rev-vdW-DF2 gives bare Ir(111) with adsorbed AlMe2Cl (adsorbed without dissociation, 0.98/nm²) (remark: partly dissociated, with a bond stretched by over 18%) a shortest adsorbate–surface Al–Ir distance of 2.47 Å.